DFT results

(10-10)-oriented NiRbBr₃ surface (space group P6₃/mmc), terminated by RbBr over 2 Br, from the bulk band edges | HSE06 | conduction band minimum below the vacuum level 2.70 eV